Ni (111) on a HfO₂ (1̄11) (baddeleyite type) substrate | r2SCAN+rVV10 with HSE06 band edges | φ_Bn 2.27 eV; vs lab value: Ni on HfO2: Schottky barrier for electrons 3.4 eV (ALD film on (100) Si, internal photoemission)